First-principles data

1. Ag₂MgP₂S₆ (C2/c): r2SCAN+rVV10 b-axis electron effective mass 0.25 m_e, electron effective mass along a 0.26 m_e, electron effective mass perpendicular to the ab plane 14 m_e
2. Ho4O4(BO3)Cl (P21/c): r²SCAN b-axis electron effective mass 2.2 m_e, conduction-band effective mass at 4° from the c axis 9.6 m_e, mn* at 4° to the bc-plane normal 18 m_e
3. Rb2Dy4Cu4S9 (C2/m): r²SCAN b-axis electron effective mass 0.30 m_e, electron effective mass along a 1.1 m_e
4. Ca₂CrTaO₆ (P2₁/m): r2SCAN+U effective mass of electrons in the [101] direction 0.56 m_e, b-axis electron effective mass 1.4 m_e, me* (2° from [101̄]) 1.8 m_e
5. Fr₂ZnF₄ (I4/mmm): r²SCAN in-plane electron effective mass m*ab 0.40 m_e, electron effective mass me* along the c direction 0.36 m_e
6. FrNa2P (Pmmn): r2SCAN+rVV10 electron effective mass me* along the c direction 0.12 m_e, electron effective mass along a 0.14 m_e, b-axis electron effective mass 0.16 m_e
7. KCr(CO₃)₂ (R3̄): r2SCAN+U in-plane electron effective mass m*ab 2.8 m_e
8. Y2MoO5 (Pnma): r2SCAN+U b-axis electron effective mass 1.2 m_e, electron effective mass me* along the c direction 2.5 m_e, electron effective mass along a 6.2 m_e
9. Gd₂H₄Te (R3̄m): r²SCAN in-plane electron effective mass m*ab 1.4 m_e, electron effective mass me* along the c direction 5.6 m_e
10. AcCrO₄ (I4₁/amd): r2SCAN+U electron effective mass me* along the c direction 1.1 m_e
11. RbNiAsF₆ (P3): r2SCAN+U in-plane electron effective mass m*ab 14 m_e, electron effective mass me* along the c direction 21 m_e
12. Tl₂TeBr₆ (P4/mnc): r2SCAN+rVV10 in-plane electron effective mass m*ab 0.62 m_e, electron effective mass me* along the c direction 0.50 m_e
13. C₆H₄AgNO₂ (P2₁/c): r2SCAN+rVV10 b-axis electron effective mass 1.7 m_e, electron effective mass along a 2.2 m_e, electron effective mass perpendicular to the ab plane 18 m_e
14. C₁₄H₂₆N₄O₈S (P1): r2SCAN+rVV10 me* (32° from [101]) 5.3 m_e, me* (19° from [101̄]) 11 m_e, electron effective mass at 12° from the b axis 25 m_e
15. C₁₅H₁₅ClO₆ (P2₁): r2SCAN+rVV10 electron m* at 4° relative to the a axis 6.9 m_e, b-axis electron effective mass 10 m_e, me* (4° from c*) 17 m_e
16. KAgHfCl₆ (P3̄1c): r2SCAN+rVV10 in-plane electron effective mass m*ab 3.5 m_e
17. YInTeO₆ (P312): r²SCAN in-plane electron effective mass m*ab 0.42 m_e, electron effective mass me* along the c direction 0.47 m_e
18. potassium metaborate (R3̄c): r²SCAN in-plane electron effective mass m*ab 0.73 m_e, electron effective mass me* along the c direction 0.41 m_e
19. Ba₂Cu(PO₄)₂ (C2/m): r²SCAN b-axis electron effective mass 7.2 m_e, electron m* at 3° relative to the a axis 24 m_e
20. RbMg2In2Cl7 (C2/m): r2SCAN+rVV10 electron effective mass along a 0.44 m_e, b-axis electron effective mass 1.3 m_e
21. BaMg₂MnSe₄ (Cmcm): r2SCAN+rVV10 electron effective mass along a 0.60 m_e, b-axis electron effective mass 1.2 m_e, electron effective mass me* along the c direction 1.4 m_e
22. PSI (P2₁2₁2₁): r2SCAN+rVV10 electron effective mass along a 1.3 m_e, electron effective mass me* along the c direction 1.6 m_e, b-axis electron effective mass 11 m_e
23. Rb₂Ca₂Si₃O₉ (Pc): r²SCAN me* (16° from c*) 0.49 m_e, b-axis electron effective mass 0.50 m_e, electron m* at 16° relative to the a axis 0.53 m_e
24. BaAg₂Te₂Se₆ (P1̄): r2SCAN+rVV10 electron effective mass at 16° from the b axis 0.33 m_e, me* (20° from [101̄]) 0.57 m_e, me* (19° from [11̄1]) 1.2 m_e
25. Ca2LuRuO6 (P21/c): r²SCAN b-axis electron effective mass 0.63 m_e, electron effective mass along a 0.93 m_e
26. Cu₄O₃ (I4₁/amd): r²SCAN in-plane electron effective mass m*ab 2.8 m_e, electron effective mass me* along the c direction 4.7 m_e
27. C₁₅H₁₀N₄O₂ (P1̄): r2SCAN+rVV10 mn* at 15° to the bc-plane normal 2.0 m_e, electron effective mass at 13° from the b axis 5.2 m_e
28. CaSb₄Te₇ (P3̄m1): r2SCAN+rVV10 in-plane electron effective mass m*ab 0.34 m_e, electron effective mass me* along the c direction 1.5 m_e
29. RbAgGeF6 (P312): r²SCAN in-plane electron effective mass m*ab 0.61 m_e, electron effective mass me* along the c direction 0.76 m_e
30. AgZr(BO3)2 (C2/c): r²SCAN me* (3° from [101]) 3.1 m_e, me* (10° from [101̄]) 6.4 m_e
31. cobalt metavanadate (P2₁/c): r2SCAN+U me* (19° from [101]) 5.3 m_e, b-axis electron effective mass 5.3 m_e, electron m* at 20° relative to the a axis 14 m_e
32. ordered NaLiPS₃ (C2/m): r²SCAN me* (19° from c*) 0.36 m_e, b-axis electron effective mass 0.42 m_e, electron m* at 19° relative to the a axis 2.2 m_e